[an optimally tuned hybrid (PBE-based)] trigonal HgSb2O6 in P-31m, No. 162: SR exact-exchange weight from optimal tuning = 24.0 %, Wannier spread Ω of the orbital used for tuning = 0.88 Å²
[an optimally tuned hybrid (PBE-based)] tetragonal LiAg2PS4 in I-42m, No. 121: SR exact-exchange weight from optimal tuning = 29.5 %, Wannier spread Ω of the orbital used for tuning = 3.33 Å²